r²SCAN on HSE06 geometries gives S on C's site next to vanadium (V, which isn't a vacancy) on Si's site in 4H-SiC [P63mc] (4H polytype, charge 0, spin 3/2, on the quasi-cubic site of C and the quasi-cubic site of Si, about Cs symmetry, nucleus: V with 4 C at 2.02 to 2.49 Å and 1 S at 2.30 Å, part of the defect and with the most spin) (remark: not checked against measurements; the sign means little, as η is near 1) a quadrupole coupling eQVzz/h of ⁵¹V of 7.15 MHz. HSE06 ΔSCF on r²SCAN+rVV10 geometries predicts that a Zr atom (bonded to 4 Cl, and to O of the surface) of intact adsorbed ZrCl4 on β-Si3N4(0001) with 6.0 OH and 6.0 NH per nm² (coverage 0.67 per nm²) (remark: not checked against measurements; the surface is metastable, as it has a lower form; a bond of the surface opens; less sure for a transition metal in a compound) has a core-level Zr 3d5/2 binding-energy shift (relative to Zr bonded to 4 Cl in gaseous ZrCl4) of -1.26 eV.